diamond cubic Si in Fd-3m, Ge on Si's site next to Zn on Si's site, charge -1, spin 1/2, about Cs symmetry, nucleus: Si with 4 Si at 2.36 Å, 3.81 Å from the atom with the most spin, mean of 2 alike by hybrid DFT (HSE06) (remark: sensitive to the k-mesh; the isotropic part lacks core polarization) -> isotropic ²⁹Si hyperfine coupling a -17.4 MHz, axial ²⁹Si hyperfine coupling b (A∥ = a + 2b) -4.80 MHz